formula, space group, system, method, result
Mo3TiC2N2, "P-3m1, trigonal", "S-for-C substitution, 1 out of 8", DFT-PBEsol, substitution energy -0.10 eV
Au2O3, Fdd2, "neutral O vacancy (2-fold site), 30-atom cell, Au-rich", DFT-r2SCAN, E_form 0.65 eV
SiSn, "Imm2, orthorhombic", -, DFT (LDA), calculated energy separation between the highest filled and lowest empty states 0.000 eV
CrTiCl6, "C2, monoclinic", "two-dimensional crystal, 2-layer", DFT (LDA), maximum atom-resolved spin moment 2.855 μ_B
BiSbSeTe2, "C2/m, monoclinic", -, PBE+D3(BJ), "a 19.84 Å; b 4.242 Å; length of lattice vector c 7.362 Å; density 7.181 g/cm3; average nearest-neighbor distance 3.003 Å; ∠(a, c) of the conventional cell 97.03 °"
ZnCdMg2O4, "R-3m, rhombohedral", -, DFT-PBEsol, E_f -1.97 eV atom⁻¹
CSi3, "R3m, rhombohedral", -, DFT-PBEsol, a 3.306 Å; length of lattice vector c 17.98 Å; density 2.817 g/cm3; average nearest-neighbor distance 2.012 Å; shortest interatomic contact 1.905 Å
Ba2ZrS4, I4/mmm, "(100) surface, 7.4 Å film", HSE06@PBE, EA 2.89 eV